Relaxed structures from a DFT study of these cases:
- C on O's site with added H near the interface of amorphous Al2O3 on amorphous InGaZnO4
- C on O's site near the interface of amorphous Al2O3 on amorphous InGaZnO4

They can include metastable forms and reference structures, such as a clean host or a free molecule. Learned potentials proposed many of the starting structures, and made any amorphous part.

A periodic cell (Al52CGa20HIn20O157Zn20, charge +1), relaxed in r2SCAN:
271
Lattice="11 0 0 0 11 0 0 0 25.6374" pbc="T T T"
O 7.704 9.666 0.111
Ga 8.264 3.745 0.28
O 0.254 9.905 0.277
In 2.473 3.818 0.527
Zn 6.918 0.331 0.605
Zn 3.539 0.44 0.687
In 3.507 7.403 0.828
O 8.987 5.294 1.056
In 10.942 6.113 1.133
O 1.396 7.658 1.057
In 9.383 9.082 1.139
O 5.755 3.059 1.188
H 6.221 6.761 1.174
C 5.636 7.704 1.206
Ga 5.548 4.93 1.26
O 3.748 5.282 1.369
O 8.919 2.63 1.618
O 0.312 0.952 1.741
O 3.044 2.102 1.658
Zn 10.834 2.842 1.654
O 3.352 9.724 1.662
Zn 1.494 9.544 1.833
O 5.776 0.286 2.192
O 0.84 4.388 2.187
O 5.807 8.266 2.512
O 9.695 7.467 2.55
Ga 5.839 2.032 2.654
O 8.87 10.416 2.74
O 6.413 5.373 2.906
Zn 8.464 5.673 2.905
Ga 10.461 0.224 3.183
In 4.585 9.934 3.363
Ga 2.942 1.955 3.464
O 0.518 9.647 3.532
Zn 8.849 2.78 3.554
O 1.132 6.636 3.698
O 7.162 1.945 3.921
O 4.661 2.678 3.938
Ga 1.304 4.756 3.956
Ga 10.795 7.895 3.985
O 3.125 0.298 4.187
O 9.326 4.493 4.241
Zn 5.089 4.727 4.198
O 1.703 2.908 4.382
In 6.353 7.506 4.388
O 10.079 1.447 4.476
Zn 2.846 6.962 4.522
In 7.698 10.931 4.524
O 3.223 5.116 4.561
O 6.124 9.566 4.784
O 3.329 8.691 4.88
Zn 1.864 10.043 4.942
O 8.144 6.913 5.114
Ga 5.81 2.341 5.565
O 6.278 4.146 5.631
Zn 0.13 2.687 5.654
O 10.832 8.021 5.788
O 0.827 4.753 5.856
O 9.031 10.095 5.891
In 8.381 4.957 6.009
O 5.196 6.706 5.985
O 6.884 1.019 6.23
In 2.781 3.885 6.331
O 4.187 2.207 6.567
Zn 0.398 6.393 6.725
O 1.126 10.586 6.681
In 8.874 8.183 6.78
In 4.197 8.265 6.873
Zn 2.817 0.794 7.057
In 10.052 0.343 7.183
O 1.511 2.393 7.173
O 9.776 2.472 7.15
O 4.286 10.312 7.32
Zn 5.708 5.271 7.393
O 9.553 6.193 7.442
O 1.996 7.508 7.466
O 7.526 4.412 7.841
O 7.046 8.699 7.789
Ga 1.014 9.071 7.761
In 6.463 10.761 7.802
O 4.002 4.426 7.948
O 10.29 8.884 8.444
In 8.063 2.498 8.538
Ga 4.384 2.647 8.529
O 8.43 0.293 8.564
O 6.051 1.857 8.693
In 0.273 3.004 8.786
O 4.295 8.224 9.014
O 3.342 1.073 9.076
Zn 8.632 5.48 9.075
Ga 3.923 10.111 9.229
O 10.944 0.92 9.271
O 5.957 6.021 9.275
O 2.029 9.62 9.29
Zn 2.356 7.459 9.484
O 9.497 3.776 9.67
In 6.37 8.069 9.675
O 5.695 10.345 9.903
Zn 1.656 0.409 9.979
O 1.671 3.896 9.997
Ga 10.066 7.937 10.072
O 8.384 7.075 10.211
O 0.539 6.9 10.32
O 4.499 3.372 10.369
Ga 4.732 5.229 10.371
In 9.368 0.207 10.517
Zn 6.009 1.341 10.585
O 7.926 1.743 10.703
O 3.227 6.339 10.768
Ga 2.842 2.987 11.174
O 9.798 9.338 11.289
O 2.079 1.375 11.563
In 1.202 5.328 11.608
In 9.147 3.056 11.725
O 3.426 9.326 11.774
O 5.432 5.884 12.039
Zn 7.526 6.381 11.99
Ga 4.236 7.471 11.97
O 5.937 8.414 11.984
O 5.163 1.204 12.273
O 10.983 3.646 12.3
Zn 5.06 10.29 12.308
O 10.078 0.995 12.443
O 8.117 4.664 12.467
O 2.796 4.17 12.562
Ga 0.874 1.252 12.922
Ga 9.813 8.938 13.107
O 8.315 7.783 13.257
Ga 2.3 9.119 13.261
Zn 4.33 4.846 13.435
O 0.55 8.288 13.404
O 3.238 7.358 13.484
O 0.526 5.633 13.621
Ga 5.951 2.007 13.684
O 7.819 2.2 13.754
Ga 6.693 8.45 13.813
O 1.516 10.761 13.808
O 5.867 3.811 14.011
Al 0.028 4.009 14.101
Al 7.711 4.101 14.089
O 6.266 10.21 14.057
O 0.707 2.348 14.354
Al 0.619 7.003 14.639
O 9.501 10.001 14.574
In 9.32 1.114 14.797
O 9.383 3.847 14.873
O 7.415 5.621 15.054
O 3.086 9.26 15.066
O 5.694 7.631 15.232
O 4.095 5.706 15.318
Al 3.612 7.531 15.302
O 5.318 1.463 15.376
O 10.184 7.286 15.612
Al 1.904 10.471 15.559
O 1.95 6.79 15.725
Al 6.179 10.944 15.667
O 3.026 3.394 15.755
Al 5.781 5.735 15.843
O 0.655 4.27 15.969
Al 2.426 5.054 16.044
Al 8.623 6.527 16.034
Al 1.345 2.521 16.063
Al 9.797 9.029 16.081
O 7.819 0.341 16.224
O 2.194 1.008 16.276
O 8.139 8.281 16.327
O 0.453 9.711 16.329
Al 4.562 2.784 16.374
O 10.464 1.907 16.535
Al 9.73 3.601 16.692
O 5.691 4.137 16.773
O 5.503 9.777 16.788
Al 6.476 8.243 16.938
O 8.884 5.193 17.205
O 8.012 2.864 17.258
O 3.914 7.693 17.271
O 6.594 6.417 17.389
Al 7.213 4.384 17.647
O 2.701 10.209 17.706
Al 7.852 1.198 17.773
O 2.465 5.224 17.818
Al 4.149 9.341 17.823
O 4.239 1.979 17.897
O 1.495 2.616 18.029
Al 0.962 9.631 18.041
Al 2.59 1.086 18.117
Al 2.674 6.896 18.296
O 10.283 3.565 18.501
O 1.324 7.989 18.528
O 10.13 9.14 18.478
O 6.427 0.595 18.631
Al 10.833 1.825 18.62
Al 1.129 4.329 18.663
O 6.691 8.534 18.714
O 0.817 0.239 18.816
O 9.266 0.862 18.764
O 0.096 5.781 18.917
Al 9.418 5.097 19.219
Al 7.165 6.825 19.161
Al 10.656 7.485 19.247
O 8.906 6.888 19.306
Al 5.055 1.586 19.448
O 7.42 4.802 19.359
O 4.501 9.401 19.613
Al 9.433 10.33 19.619
Al 6.329 10.025 19.769
O 3.28 0.957 19.868
O 3.41 6.76 19.906
O 1.875 4.26 20.347
O 0.406 1.96 20.43
O 5.906 6.449 20.375
O 5.895 2.895 20.454
O 7.946 10.203 20.475
Al 0.921 0.237 20.704
Al 4.785 7.823 20.69
Al 6.093 4.705 20.845
O 5.52 0.424 20.859
O 2.032 9.794 20.851
Al 3.703 10.547 20.905
O 9.683 4.782 20.959
O 0.04 7.544 20.98
Al 2.889 5.539 21.069
O 10.392 10.399 21.055
O 6.13 8.848 21.443
Al 1.244 3.037 21.48
O 4.325 4.694 21.74
Al 6.549 1.738 21.776
Al 10.963 5.857 21.812
Al 1.596 8.213 21.768
O 3.581 8.19 21.991
O 1.733 6.326 22.143
Al 7.54 9.663 22.106
O 8.193 2.442 22.222
Al 8.793 4.289 22.426
O 7.08 4.947 22.414
O 0.939 0.505 22.52
O 2.627 2.492 22.523
O 0.369 4.018 22.628
O 3.801 10.96 22.713
Al 10.532 10.277 22.846
Al 4.071 3.408 22.939
O 6.993 0.196 22.956
O 8.98 9.099 22.972
O 5.523 2.395 23.105
O 9.689 6.001 23.099
O 0.666 8.896 23.248
Al 2.407 0.869 23.307
Al 4.127 8.039 23.627
Al 5.318 10.938 23.642
Al 8.628 1.72 23.809
Al 9.189 7.516 23.807
Al 6.499 5.827 23.877
O 4.963 6.578 24.034
O 9.944 0.552 24.165
O 9.266 3.566 24.203
O 5.374 9.243 24.16
Al 0.061 3.923 24.325
O 7.509 7.234 24.336
O 4.018 3.488 24.71
O 2.735 8.196 24.658
O 2.109 0.535 24.973
Al 5.628 2.595 25.005
Al 0.961 8.437 24.974
O 7.434 1.995 25.118
O 5.126 0.814 25.173
O 6.618 4.636 25.233
O 0.987 5.118 25.207
O 10.219 7.688 25.246
Al 6.532 8.453 25.247
O 0.528 2.568 25.363
Al 0.399 0.727 25.521

A periodic cell (Al52CGa20HIn20O157Zn20, net moment 1 μB), relaxed in r2SCAN:
271
Lattice="11 0 0 0 11 0 0 0 25.6374" pbc="T T T"
C 5.52 6.812 0.147
O 7.584 9.486 0.246
O 0.279 9.932 0.217
Ga 8.299 3.78 0.286
H 6.59 6.531 0.3
In 2.467 3.87 0.488
Zn 7.026 0.299 0.75
Zn 3.591 0.524 0.694
O 8.846 5.407 1.047
In 3.461 7.469 1.147
O 1.321 7.729 1.128
In 9.431 9.096 1.079
O 5.825 3.291 1.179
In 10.881 6.137 1.169
Ga 5.345 5.137 1.33
O 3.092 2.184 1.649
O 9.041 2.712 1.596
O 3.521 5.304 1.572
O 3.32 9.787 1.578
O 0.368 0.969 1.722
Zn 10.939 2.874 1.676
Zn 1.447 9.68 1.85
O 0.793 4.482 2.2
O 5.76 0.318 2.296
O 8.758 10.643 2.421
O 9.622 7.541 2.541
Ga 5.747 2.134 2.584
O 6.281 5.591 2.925
Zn 8.385 5.819 2.965
Ga 10.34 0.307 3.099
O 4.322 7.699 3.066
Ga 2.821 2.039 3.453
Zn 8.82 2.89 3.521
O 0.367 9.733 3.487
In 4.256 9.891 3.477
O 1.069 6.739 3.69
O 7.137 2.078 3.791
O 4.568 2.707 3.91
Ga 1.307 4.888 3.971
Ga 10.726 7.97 3.982
O 2.869 0.356 4.123
O 9.3 4.577 4.235
Zn 4.955 4.727 4.165
In 7.376 10.943 4.155
O 1.583 3.018 4.332
Zn 2.887 7.124 4.293
In 6.03 7.357 4.367
O 6.021 9.415 4.424
O 10.067 1.488 4.472
O 3.157 5.206 4.639
O 7.929 6.897 5.022
Zn 1.588 10.181 5.041
O 2.975 8.847 5.118
Ga 5.658 2.411 5.546
O 8.774 10.075 5.473
O 6.18 4.197 5.592
Zn 0.094 2.964 5.66
O 10.658 8.134 5.779
O 6.535 0.881 5.936
O 0.789 4.918 5.888
In 8.3 4.985 6.001
O 5.024 6.816 6.147
In 9.758 0.567 6.506
In 2.729 4.092 6.454
O 4.078 2.351 6.602
In 8.669 8.257 6.62
O 0.826 10.764 6.733
Zn 0.276 6.546 6.764
O 9.663 2.668 7.006
In 3.849 8.302 6.964
Zn 2.687 0.937 7.119
O 1.441 2.545 7.183
O 4.111 10.406 7.333
Zn 5.646 5.402 7.412
O 9.402 6.316 7.414
O 1.733 7.69 7.619
In 6.315 10.832 7.687
O 7.415 4.465 7.833
O 7.003 8.822 7.792
Ga 0.791 9.303 7.901
O 8.397 0.429 8.145
O 3.981 4.529 8.072
In 8.053 2.572 8.518
O 6.038 1.89 8.631
Ga 4.372 2.72 8.567
O 10.087 9.049 8.613
In 0.213 3.073 8.814
O 3.282 1.188 9.126
Zn 8.531 5.536 9.053
O 4.17 8.335 9.075
Ga 3.837 10.23 9.245
O 5.912 6.129 9.289
O 1.917 9.773 9.361
O 10.893 1.135 9.538
Zn 2.235 7.613 9.597
O 9.417 3.824 9.66
In 6.294 8.164 9.663
O 5.652 10.414 9.85
O 1.692 3.898 10.008
In 9.305 10.934 10
Zn 1.591 0.535 10.104
Ga 9.977 7.912 10.136
O 8.305 7.085 10.245
Ga 4.672 5.283 10.33
O 4.539 3.412 10.398
O 0.477 6.929 10.386
Zn 6.071 1.31 10.554
O 8.024 1.533 10.59
O 3.184 6.403 10.773
Ga 2.874 2.997 11.191
O 9.764 9.379 11.307
In 1.217 5.332 11.594
O 2.165 1.393 11.693
In 9.181 2.864 11.707
O 3.392 9.359 11.807
O 5.426 5.925 12.018
Zn 7.516 6.28 11.961
Ga 4.223 7.507 11.967
O 5.899 8.482 11.971
O 5.199 1.232 12.249
O 10.952 3.691 12.243
Zn 5.029 10.329 12.336
O 8.114 4.54 12.404
O 2.833 4.219 12.542
O 10.105 1.084 12.755
Ga 0.927 1.278 13.025
Ga 9.802 8.938 13.1
O 8.314 7.741 13.233
Ga 2.297 9.128 13.297
Zn 4.354 4.888 13.414
O 0.558 8.283 13.413
O 3.258 7.367 13.506
Ga 5.928 2.042 13.684
O 0.628 5.608 13.659
O 7.78 2.19 13.781
Ga 6.702 8.446 13.757
O 1.528 10.759 13.884
O 5.87 3.847 14.04
Al 0.061 3.997 14.019
Al 7.757 4.059 14.059
O 6.274 10.2 14.058
O 0.987 2.524 14.336
Al 0.677 6.995 14.643
O 9.501 9.94 14.594
In 9.318 1.073 14.771
O 9.457 3.823 14.839
O 7.481 5.574 15.051
O 3.129 9.253 15.098
O 5.749 7.614 15.221
O 4.132 5.709 15.337
Al 3.659 7.524 15.312
O 5.329 1.454 15.379
O 10.236 7.248 15.61
Al 1.95 10.457 15.608
Al 6.206 10.939 15.656
O 3.082 3.409 15.826
Al 5.833 5.692 15.812
O 1.991 6.797 15.763
Al 8.675 6.497 16.026
Al 1.418 2.53 16.075
O 0.685 4.273 16.135
Al 2.467 5.061 16.076
Al 9.846 8.984 16.059
O 7.846 0.318 16.22
O 2.253 1.001 16.302
Al 4.612 2.774 16.395
O 8.205 8.243 16.356
O 0.49 9.679 16.357
O 10.55 1.879 16.475
Al 9.857 3.592 16.656
O 5.752 4.112 16.781
O 5.554 9.768 16.794
Al 6.525 8.222 16.91
O 8.096 2.833 17.227
O 8.96 5.167 17.198
O 3.983 7.681 17.292
O 6.657 6.395 17.367
Al 7.3 4.349 17.599
O 2.754 10.182 17.724
Al 7.925 1.177 17.757
Al 4.211 9.326 17.837
O 4.302 1.945 17.914
O 2.556 5.22 17.853
Al 2.649 1.062 18.127
O 1.56 2.578 18.068
Al 1.006 9.592 18.059
Al 2.744 6.89 18.313
O 10.342 3.524 18.501
O 10.196 9.102 18.533
O 6.506 0.576 18.64
Al 10.907 1.801 18.64
Al 1.187 4.313 18.622
O 1.386 7.963 18.563
O 6.76 8.519 18.698
O 0.88 0.197 18.842
O 9.341 0.836 18.754
O 0.154 5.755 18.919
Al 7.227 6.808 19.122
Al 9.482 5.054 19.195
O 7.481 4.75 19.319
O 8.962 6.842 19.329
Al 10.71 7.452 19.267
Al 5.127 1.552 19.445
O 4.574 9.373 19.637
Al 9.516 10.319 19.636
Al 6.411 9.997 19.755
O 3.332 0.926 19.889
O 3.464 6.769 19.933
O 1.95 4.244 20.337
O 5.96 6.415 20.323
O 0.478 1.916 20.452
O 5.945 2.857 20.452
O 8.018 10.202 20.482
Al 1.023 0.192 20.713
Al 6.189 4.663 20.744
Al 4.864 7.791 20.708
O 5.582 0.389 20.858
O 9.781 4.702 20.929
O 2.148 9.73 20.903
Al 3.8 10.54 20.926
O 0.102 7.494 21.004
Al 2.967 5.516 21.067
O 10.486 10.363 21.068
O 6.225 8.797 21.446
Al 1.335 3.01 21.462
Al 6.599 1.694 21.788
O 4.416 4.714 21.779
Al 0.055 5.778 21.788
Al 1.663 8.151 21.788
O 3.707 8.042 22.09
Al 7.613 9.652 22.102
O 8.248 2.374 22.236
O 7.211 4.916 22.236
O 1.807 6.28 22.151
Al 8.886 4.184 22.371
O 1.037 0.461 22.525
O 2.716 2.468 22.509
O 0.466 3.986 22.618
O 3.885 10.931 22.742
Al 4.144 3.396 22.945
Al 10.632 10.263 22.861
O 7.028 0.144 22.974
O 9.074 9.118 22.97
O 5.571 2.351 23.106
O 9.793 5.939 23.075
Al 2.493 0.858 23.311
O 0.76 8.847 23.275
Al 6.71 5.688 23.735
Al 9.331 7.495 23.705
Al 4.151 8.01 23.746
Al 5.38 10.964 23.717
Al 8.699 1.713 23.858
O 7.606 7.207 24.071
O 10.026 0.553 24.157
O 9.345 3.516 24.174
O 5.392 9.225 24.185
Al 0.104 3.944 24.309
O 5.174 6.531 24.287
O 4.087 3.577 24.703
O 2.803 8.068 24.799
O 6.806 4.354 24.855
O 2.169 0.553 24.971
Al 5.772 2.699 24.996
Al 1.012 8.406 25.026
Al 6.617 8.341 25.067
O 5.189 0.879 25.222
O 7.525 1.879 25.193
O 0.952 5.174 25.209
O 10.24 7.685 25.213
O 0.621 2.601 25.346
Al 0.456 0.758 25.497

A periodic cell (Al52CGa20HIn20O157Zn20, net moment 1 μB), relaxed in r2SCAN:
271
Lattice="11 0 0 0 11 0 0 0 25.6374" pbc="T T T"
O 0.249 9.938 0.193
Ga 8.401 3.688 0.303
In 2.59 3.958 0.478
Zn 7.054 0.277 0.746
Zn 3.575 0.555 0.703
In 9.389 9.04 1.04
O 5.751 3.082 1.125
Ga 5.699 4.996 1.097
O 9.064 5.244 1.115
O 3.933 5.489 1.117
In 10.973 6.132 1.081
H 7.604 6.833 1.079
O 1.309 7.778 1.14
In 3.397 7.541 1.174
C 6.751 7.513 1.259
O 9.158 2.607 1.623
O 3.316 9.839 1.648
O 0.407 0.921 1.738
O 3.054 2.22 1.666
Zn 0.079 2.881 1.727
Zn 1.426 9.819 1.817
O 1.013 4.537 2.112
O 5.826 0.262 2.314
O 8.741 10.557 2.421
O 9.751 7.479 2.511
Ga 5.745 2.078 2.611
O 6.413 5.265 2.803
Zn 8.569 5.722 2.985
Ga 10.308 0.275 3.075
O 4.265 7.643 3.053
In 6.386 7.563 3.388
Ga 2.788 2.053 3.48
Zn 8.856 2.834 3.523
O 0.391 9.74 3.489
In 4.184 9.846 3.588
O 7.148 2.082 3.8
O 1.273 6.741 3.768
O 4.561 2.638 3.924
Ga 10.892 7.934 3.912
Ga 1.377 4.884 3.953
Zn 5.061 4.769 4.095
In 7.316 10.936 4.126
O 2.85 0.388 4.211
O 1.384 2.975 4.187
O 9.382 4.491 4.318
O 6.008 9.344 4.424
O 10.024 1.409 4.48
O 3.212 4.978 4.539
Zn 3.16 6.981 4.546
O 7.777 6.831 4.828
O 2.951 8.847 5.138
Zn 1.556 10.169 5.07
Ga 5.62 2.407 5.546
O 8.686 10.082 5.469
O 6.153 4.187 5.593
Zn 0.093 3.018 5.673
O 10.557 8.101 5.68
O 6.474 0.862 5.917
O 0.881 4.955 5.917
In 8.182 4.987 5.94
O 4.63 6.642 6.143
In 8.508 8.194 6.385
In 9.737 0.539 6.481
In 2.794 4.175 6.521
O 4.091 2.397 6.654
Zn 0.221 6.586 6.71
O 0.78 10.758 6.751
O 9.706 2.627 7.021
In 3.893 8.332 6.976
Zn 2.709 0.968 7.118
O 1.482 2.578 7.168
O 9.293 6.34 7.301
O 4.106 10.425 7.343
Zn 5.587 5.438 7.379
O 1.661 7.725 7.628
O 6.94 8.773 7.708
In 6.337 10.82 7.672
O 7.387 4.444 7.812
Ga 0.774 9.338 7.962
O 8.402 0.426 8.136
O 3.992 4.519 8.194
In 8.073 2.576 8.517
Ga 4.399 2.7 8.626
O 6.065 1.877 8.656
O 10.094 9.113 8.708
In 0.229 3.069 8.804
Zn 8.496 5.56 8.995
O 3.306 1.175 9.146
O 4.167 8.347 9.094
O 5.917 6.144 9.247
Ga 3.854 10.234 9.262
O 1.932 9.79 9.39
O 10.927 1.146 9.555
O 9.429 3.853 9.632
Zn 2.216 7.604 9.575
In 6.304 8.166 9.642
O 5.711 10.388 9.805
O 1.686 3.903 10.02
In 9.349 10.927 9.989
Zn 1.621 0.548 10.139
O 8.294 7.092 10.224
Ga 9.964 7.931 10.181
Ga 4.647 5.281 10.26
O 0.456 6.932 10.393
O 4.548 3.404 10.45
Zn 6.126 1.261 10.566
O 8.071 1.528 10.577
O 3.174 6.407 10.749
Ga 2.87 3.027 11.224
O 9.72 9.39 11.351
In 1.193 5.343 11.607
O 2.185 1.413 11.719
In 9.196 2.866 11.715
O 3.409 9.372 11.803
Ga 4.233 7.505 11.94
O 5.424 5.924 11.965
Zn 7.503 6.279 11.95
O 5.913 8.478 11.967
O 5.238 1.206 12.244
O 10.962 3.681 12.264
O 8.127 4.549 12.398
Zn 5.027 10.315 12.403
O 2.815 4.254 12.566
O 10.113 1.073 12.763
Ga 0.931 1.278 13.038
Ga 9.8 8.95 13.143
O 8.322 7.733 13.242
Ga 2.308 9.124 13.294
Zn 4.372 4.908 13.394
O 0.562 8.293 13.416
O 3.279 7.369 13.487
Ga 5.94 2.046 13.679
O 0.577 5.631 13.65
O 7.793 2.195 13.766
Ga 6.71 8.432 13.768
O 1.55 10.759 13.882
O 5.878 3.852 14.015
Al 0.069 4.006 14.053
Al 7.763 4.068 14.055
O 6.28 10.188 14.069
O 0.989 2.519 14.344
O 9.509 9.94 14.645
Al 0.669 7.006 14.651
In 9.322 1.075 14.781
O 9.451 3.818 14.848
O 7.484 5.582 15.05
O 3.155 9.256 15.083
O 5.754 7.612 15.226
O 4.143 5.71 15.329
Al 3.674 7.526 15.304
O 5.331 1.455 15.368
O 10.244 7.257 15.639
Al 1.977 10.458 15.607
O 2.004 6.8 15.739
Al 6.207 10.939 15.664
O 3.09 3.414 15.827
Al 5.839 5.695 15.821
Al 8.679 6.501 16.032
Al 1.429 2.536 16.08
O 0.688 4.283 16.098
Al 2.477 5.068 16.071
Al 9.861 8.988 16.128
O 7.841 0.338 16.222
O 2.268 1.006 16.299
Al 4.616 2.772 16.396
O 8.203 8.239 16.369
O 0.527 9.672 16.352
O 10.551 1.886 16.485
Al 9.841 3.594 16.666
O 5.759 4.109 16.774
O 5.566 9.763 16.801
Al 6.529 8.216 16.93
O 8.951 5.17 17.205
O 8.092 2.841 17.251
O 3.988 7.682 17.292
O 6.646 6.388 17.384
Al 7.29 4.357 17.624
O 2.778 10.187 17.716
Al 7.919 1.181 17.768
O 2.55 5.229 17.848
O 4.314 1.95 17.918
Al 4.228 9.322 17.852
Al 2.66 1.067 18.128
O 1.567 2.591 18.055
Al 1.038 9.598 18.053
Al 2.759 6.893 18.325
O 10.347 3.531 18.499
O 10.194 9.105 18.483
O 6.506 0.569 18.646
Al 10.909 1.802 18.622
Al 1.184 4.318 18.626
O 1.397 7.967 18.563
O 9.345 0.832 18.745
O 6.756 8.512 18.717
O 0.894 0.207 18.815
O 0.15 5.761 18.907
Al 9.481 5.063 19.202
Al 7.224 6.801 19.152
O 7.478 4.768 19.344
O 8.966 6.855 19.333
Al 10.719 7.456 19.263
Al 5.136 1.554 19.458
O 4.581 9.37 19.647
Al 9.517 10.313 19.621
Al 6.41 9.996 19.776
O 3.34 0.927 19.89
O 3.484 6.765 19.942
O 1.932 4.245 20.332
O 0.482 1.919 20.43
O 5.983 6.425 20.386
O 5.974 2.849 20.464
O 8.028 10.19 20.483
Al 1.034 0.203 20.69
Al 6.182 4.663 20.812
Al 4.866 7.795 20.753
O 5.586 0.39 20.864
O 9.773 4.718 20.934
O 2.14 9.748 20.864
Al 3.8 10.528 20.932
O 0.128 7.497 20.996
O 10.502 10.367 21.039
Al 2.972 5.499 21.056
Al 1.339 2.997 21.457
O 6.216 8.825 21.478
O 4.41 4.656 21.708
Al 6.609 1.683 21.8
Al 0.072 5.782 21.785
Al 1.7 8.165 21.776
O 1.827 6.274 22.148
O 3.662 8.133 22.08
Al 7.637 9.642 22.113
O 8.268 2.368 22.225
Al 8.888 4.216 22.393
O 7.189 4.878 22.355
O 1.055 0.471 22.506
O 2.732 2.46 22.494
O 0.459 3.963 22.611
Al 10.652 10.261 22.834
O 3.904 10.922 22.752
Al 4.166 3.388 22.923
O 9.121 9.101 22.924
O 7.021 0.128 22.985
O 5.625 2.397 23.119
O 9.81 5.937 23.072
Al 2.509 0.854 23.309
O 0.802 8.868 23.264
Al 9.328 7.49 23.692
Al 4.165 7.9 23.73
Al 5.387 10.818 23.732
Al 8.706 1.705 23.829
Al 6.632 5.776 23.796
O 5.086 6.474 24
O 10.042 0.57 24.122
O 7.62 7.231 24.098
O 9.347 3.536 24.186
Al 0.138 3.924 24.308
O 5.373 9.134 24.296
O 4.089 3.461 24.688
O 2.83 8.094 24.832
O 2.165 0.551 24.971
Al 5.708 2.538 24.996
Al 1.026 8.442 25.013
O 1.051 5.163 25.143
O 5.202 0.777 25.213
O 7.531 1.964 25.168
O 6.792 4.627 25.183
O 10.271 7.663 25.186
Al 6.705 8.359 25.15
O 0.601 2.596 25.369
Al 0.439 0.767 25.479
O 7.781 9.705 25.542
